Simulation summary

At the r2SCAN+U level, KPuO2 [R-3m] shows an average partial charge on potassium by Bader partitioning of 0.80 e, an average partial charge on plutonium by Bader partitioning of 2.00 e and an average partial charge on oxygen by Bader partitioning of -1.40 e.

At the r²SCAN level, CsNaNbOF5 [Pbcn] shows an average partial charge on cesium by Bader partitioning of 0.94 e, an average partial charge on sodium by Bader partitioning of 0.91 e, an average partial charge on niobium by Bader partitioning of 3.00 e, an average partial charge on oxygen by Bader partitioning of -1.07 e and an average partial charge on fluorine by Bader partitioning of -0.76 e.

According to r²SCAN, Sc2WRu3 [P-3m1] has an average partial charge on scandium by Bader partitioning of 1.53 e, an average partial charge on tungsten by Bader partitioning of 0.50 e and an average partial charge on ruthenium by Bader partitioning of -1.19 e.

According to r²SCAN, Sc6Ru5In [Immm] has an average partial charge on scandium by Bader partitioning of 1.48 e, an average partial charge on ruthenium by Bader partitioning of -1.60 e and an average partial charge on indium by Bader partitioning of -0.87 e.

At the r²SCAN level, TiNi9Zn2 [P4/mmm] shows an average partial charge on titanium by Bader partitioning of 1.45 e, an average partial charge on nickel by Bader partitioning of -0.23 e and an average partial charge on zinc by Bader partitioning of 0.31 e.

According to r²SCAN, Y3PdCu3 [Imm2] has an average partial charge on yttrium by Bader partitioning of 1.60 e, an average partial charge on palladium by Bader partitioning of -1.37 e and an average partial charge on copper by Bader partitioning of -1.14 e.

According to r²SCAN, Pd4Ag3Zn [I4/mmm] has an average partial charge on palladium by Bader partitioning of -0.20 e, an average partial charge on silver by Bader partitioning of 0.09 e and an average partial charge on zinc by Bader partitioning of 0.52 e.

According to r2SCAN+rVV10, Sn3Se2Cl2 [C2/m] has an average partial charge on tin by Bader partitioning of 1.02 e, an average partial charge on selenium by Bader partitioning of -0.83 e and an average partial charge on chlorine by Bader partitioning of -0.71 e.

According to r²SCAN, La3ZnSi3 [Imm2] has an average partial charge on lanthanum by Bader partitioning of 1.28 e, an average partial charge on zinc by Bader partitioning of -0.49 e and an average partial charge on silicon by Bader partitioning of -1.12 e.

According to r²SCAN, LiRu2Ga3 [Cmmm] has an average partial charge on lithium by Bader partitioning of 0.84 e, an average partial charge on ruthenium by Bader partitioning of -0.78 e and an average partial charge on gallium by Bader partitioning of 0.24 e.

At the r²SCAN level, AgMgF3 [R-3c] shows an average partial charge on silver by Bader partitioning of 0.79 e, an average partial charge on magnesium by Bader partitioning of 1.79 e and an average partial charge on fluorine by Bader partitioning of -0.86 e.

At the r2SCAN+rVV10 level, Sr4SnTe5 [I4] shows an average partial charge on strontium by Bader partitioning of 1.48 e, an average partial charge on tin by Bader partitioning of 0.76 e and an average partial charge on tellurium by Bader partitioning of -1.33 e.

At the r²SCAN level, BiAlO3 [P21/c] shows an average partial charge on bismuth by Bader partitioning of 1.95 e, an average partial charge on aluminum by Bader partitioning of 2.57 e and an average partial charge on oxygen by Bader partitioning of -1.50 e.

According to r²SCAN, Cs2AgF3 [C2/c] has an average partial charge on cesium by Bader partitioning of 0.90 e, an average partial charge on silver by Bader partitioning of 0.67 e and an average partial charge on fluorine by Bader partitioning of -0.82 e.

At the r²SCAN level, Pd4Cu2Al [P1] shows an average partial charge on palladium by Bader partitioning of -0.52 e, an average partial charge on copper by Bader partitioning of 0.13 e and an average partial charge on aluminum by Bader partitioning of 1.84 e.

According to r²SCAN, Mn2FeIr [I-4m2] has an average partial charge on manganese by Bader partitioning of 0.58 e, an average partial charge on iron by Bader partitioning of 0.32 e and an average partial charge on iridium by Bader partitioning of -1.48 e.

At the r²SCAN level, Sr2Au3Sn4Ge [P-4m2] shows an average partial charge on strontium by Bader partitioning of 1.46 e, an average partial charge on gold by Bader partitioning of -1.12 e, an average partial charge on tin by Bader partitioning of 0.21 e and an average partial charge on germanium by Bader partitioning of -0.41 e.

At the r²SCAN level, Cu2AuAlS4 [I-42m] shows an average partial charge on copper by Bader partitioning of 0.64 e, an average partial charge on gold by Bader partitioning of 0.28 e, an average partial charge on aluminum by Bader partitioning of 2.32 e and an average partial charge on sulfur by Bader partitioning of -0.97 e.

At the r²SCAN level, CaAgF6 [C2/m] shows an average partial charge on silver by Bader partitioning of 1.79 e, an average partial charge on calcium by Bader partitioning of 1.74 e and an average partial charge on fluorine by Bader partitioning of -0.59 e.

At the r²SCAN level, CaHf15O31 [P1] shows an average partial charge on calcium by Bader partitioning of 1.57 e, an average partial charge on hafnium by Bader partitioning of 2.72 e and an average partial charge on oxygen by Bader partitioning of -1.37 e.

At the r²SCAN level, Ti2CrIr2AgAl2 [P-4m2] shows an average partial charge on titanium by Bader partitioning of 1.43 e, an average partial charge on chromium by Bader partitioning of 0.09 e, an average partial charge on iridium by Bader partitioning of -2.87 e, an average partial charge on silver by Bader partitioning of -0.74 e and an average partial charge on aluminum by Bader partitioning of 1.77 e.

At the r²SCAN level, Sc2ZnGa9 [P4/mmm] shows an average partial charge on scandium by Bader partitioning of 1.42 e, an average partial charge on zinc by Bader partitioning of 0.17 e and an average partial charge on gallium by Bader partitioning of -0.33 e.

According to r²SCAN, Ti2NbIr5 [Pbam] has an average partial charge on titanium by Bader partitioning of 1.59 e, an average partial charge on niobium by Bader partitioning of 1.48 e and an average partial charge on iridium by Bader partitioning of -0.93 e.

According to r²SCAN, Sr2LuIrO6 [P21/c] has an average partial charge on strontium by Bader partitioning of 1.63 e, an average partial charge on lutetium by Bader partitioning of 2.16 e, an average partial charge on iridium by Bader partitioning of 2.05 e and an average partial charge on oxygen by Bader partitioning of -1.24 e.